DFT results

At the HSE level, a (101) slab of tetragonal La1 Ni4 Si2 (I4/mcm, tetragonal) (t_film = 7.7 Å) shows a calculated bandgap energy of 0.00 eV.

At the HISS level, a (11-20) slab of rhombohedral P1 Sc1 Se1 Zr1 (R3m, rhombohedral) (t_film = 7.3 Å) shows a calculated bandgap energy of 0.00 eV.

At the r²SCAN+rVV10 level, a (101) slab of tetragonal Fe2 Ge1 (I4/mmm, tetragonal) (t_film = 11.3 Å) shows a calculated bandgap energy of 0.00 eV.

At the r²SCAN+rVV10 level, a (110) slab of cubic Al1 Cu1 Nb1 Ni1 (F-43m, cubic) (t_film = 8.5 Å) shows a calculated bandgap energy of 0.00 eV.